Calculated properties

When demicheleite-(Br) (bismuth sulfobromide) (Pnma, orthorhombic) ((100)-plane biaxial strain: -3%) is calculated with PBE+D3(BJ), the lowest zone-center optical phonon frequency (negative if imaginary) is 28.30 cm^-1, the direction-averaged optical dielectric constant is 9.063 and the mean long-wavelength refractive index is 3.011. When zincblende cadmium sulfide (uniaxial [111] strain of +2%) is calculated with PBE+D3(BJ), the lowest zone-center optical phonon frequency (negative if imaginary) is 229.5 cm^-1. When antiperovskite MgCNi3 is calculated with DFT (PBE), the lowest zone-center optical phonon frequency (negative if imaginary) is 139.1 cm^-1. When BiZn2 (I41/amd, tetragonal) is calculated with DFT (PBEsol), the lowest zone-center optical phonon frequency (negative if imaginary) is 38.76 cm^-1. When MoSiAs (P4/nmm, tetragonal) is calculated with DFT (r2SCAN), the lowest zone-center optical phonon frequency (negative if imaginary) is 125.1 cm^-1. When WB4 (Immm) (+1.5% biaxial strain in the (001) plane, other dimensions held) is calculated with MACE-MPA-0 (machine-learned potential), the lowest zone-center optical phonon frequency (negative if imaginary) is 216.2 cm^-1. We ran DFT (PBEsol) on CoVSi (F-43m, cubic) and found that its lowest zone-center optical phonon frequency (negative if imaginary) is 307.6 cm^-1 and its linear birefringence (e-ray index minus o-ray index) is 0.000. When InSc2N3 (P-3m1, trigonal) is calculated with DFT (PBE), the lowest zone-center optical phonon frequency (negative if imaginary) is 114.5 cm^-1. When VRh3 (Pm-3m) is calculated with DFT (PBEsol), the lowest zone-center optical phonon frequency (negative if imaginary) is 134.0 cm^-1. When a sheet of GaSe (+1% uniaxial strain along a shortest lattice vector) is calculated with DFT (PBE), the lowest zone-center optical phonon frequency (negative if imaginary) is 55.33 cm^-1. We ran PET-MAD-S 1.6 (machine-learned potential) on Cd3SnSe2Te2 (Pmmm) and found that its lowest zone-center optical phonon frequency (negative if imaginary) is -50.41 cm^-1. We ran MACE-MPA-0 (machine-learned potential) on MgCd2S2Se (P3m1) (-1.6% biaxial strain in the (11-20) plane) and found that its lowest zone-center optical phonon frequency (negative if imaginary) is 27.97 cm^-1.